According to r2SCAN on r2SCAN+rVV10 geometries, a surface Mo atom (bonded to H and 10 Mo, and to C of the adsorbate; level with the adsorbate-free surface's top heavy atom; one of 2 alike) beside intact adsorbed RuCp2 on pristine Mo(110) (coverage 0.89 per nm²) (remark: partly dissociated, with a bond stretched by over 18%) has a Bader charge on Mo in the ground state of 0.13 e and a Bader charge on Mo in the core-hole state, including the charge of the hole of -0.32 e.